Task: estimate the r²SCAN result for Cu2Pd5Ti (space group Pbam).
Answer: principal component of the electric field gradient at the titanium site 2.39 ×10²¹ V/m², asymmetry parameter η of the Ti EFG tensor 0.75, modulus of the titanium nuclear quadrupole coupling e²Qq/h 14.3 MHz, highest-frequency Ti NQR line 2.87 MHz, principal component of the electric field gradient at the copper site -1.91 ×10²¹ V/m² and asymmetry parameter η of the Cu EFG tensor 0.24

Task: estimate the r²SCAN result for Al2Mo3V3 (space group R32).
Answer: mean Bader basin volume V_Bader of V 11.7 Å³, mean Bader basin volume V_Bader of Mo 19.5 Å³ and mean Bader basin volume V_Bader of Al 10.8 Å³